{"compound": "gas-phase reaction V(NtBu)(NMe2)3 → V(NtBu)H(NMe2)2 + MeN=CH2", "method": "r2SCAN-D4//PBE0-D3(BJ)", "remark": "not checked against measurements", "ΔH_298K for the reaction [kJ mol⁻¹]": 186.7}
{"compound": "O-adsorbed Ru(0001) (θ = 23.8 O/nm², initially adsorbate-free surface)", "system": "0.76 nm² cell", "method": "RPBE//r2SCAN+rVV10", "remark": "a rebuilt layer, which a real surface needn't reach; r2SCAN+rVV10 missed its lab check on level shifts; r2SCAN+rVV10's magnetism here may be an artefact", "φ [eV]": 5.89, "work function change relative to the unmodified surface [eV]": 1.10}
{"compound": "surface-bound H2O on (10-11)-oriented hexagonal MoSi2 with silicon termination", "method": "detailed balance with unit sticking on rev-vdW-DF2", "remark": "this method missed its lab check on binding energies", "log10 k_des (s⁻¹) at 200 °C": 11.8, "log10 k_des (s⁻¹) at 300 °C": 12.4, "log10 k_des (s⁻¹) at 400 °C": 12.8}
{"compound": "atomic C on the mixed Si/Ti-terminated Ti5Si3(0001) surface", "method": "rev-vdW-DF2", "remark": "this method missed its lab check; the program warned about an electronic state", "formation energy referenced to gas-phase CH4 and H2 [eV]": 0.84}
{"compound": "the gas-phase reaction [CdBr2]2 → 2 CdBr2", "method": "a collision-limit estimate on ωB97M(2)//PBE0-D3(BJ)", "remark": "not checked against measurements", "maximum possible log10 k∞ at 200 °C, k∞ in s⁻¹": 6.4, "maximum possible log10 k∞ at 300 °C, k∞ in s⁻¹": 8.1, "maximum possible log10 k∞ at 400 °C, k∞ in s⁻¹": 9.4}
{"compound": "the reaction AlCpCl* → Al(Cp)* + Cl* on Al/Sc-terminated Al3Sc(111)", "method": "optB88-vdW//rev-vdW-DF2", "remark": "the same calculation in rev-vdW-DF2 missed its lab check", "ETS − EIS, with the adsorbed reactant as initial state [eV]": 0.20}
{"compound": "free-standing ZrO2 slab (parent phase: polar orthorhombic Pca21, orientation: (001), cation layers: 6)", "system": "polar axis c, at +1.5% biaxial strain, with 1 × (OH⁻ added on the positive face and H⁺ added on the negative face) per 27 Å² cell", "method": "r2SCAN+rVV10", "remark": "not checked against measurements; sensitive to the arrangement of H", "vacuum level offset ΔE_vac (positive polar face minus negative polar face) [eV]": 0.20}
{"compound": "molybdenum", "space_group": "Im-3m, cubic", "system": "step edge parallel to [1-11] between (110) terraces, unreconstructed, one layer high, from the vicinal (5 4 -1) surface with terraces 11.5 Å wide, for the Mo atom with 8 neighbours within 3.25 Å", "method": "GGA-PBEsol", "displacement u⊥ from the bulk lattice site (normal to the vicinal plane, positive outwards) [Å]": -0.19, "average bond length change relative to bulk [%]": -2.9, "εd − EF (occupied states only) [eV]": -2.19}